Computed values

Task: estimate the r2SCAN + T-matrix and Boltzmann transport result for W on Ga's site in β-Ga2O3 (C2/m) (octahedral Ga site, charge +2, 1 unpaired electron, no free-carrier scattering, averaged over directions) (remark: this method missed its lab check on dopants that give free carriers; the defect's scattering is probably a little low; leaves out scattering by the defect's spin or reorientation).
Answer: threshold defect concentration (lowering the lattice thermal conductivity at 300 K by 10%) 3e+19 cm⁻³ and threshold defect concentration (lowering the lattice thermal conductivity at 300 K by 50%) 5.4e+20 cm⁻³